Calculated properties

MoIr7N16 [No. 1] | HSEsol | volume: 8.9 Å³/atom
HZO (HfZrO4) [No. 115], antimony dopant on a hafnium site | r²SCAN, against HSE06's band edges | defect's donor level, below the conduction-band bottom: 2.47 eV | defect's acceptor level, above the valence-band top: 3.49 eV | defect's deepest level, from the nearer band edge: 2.47 eV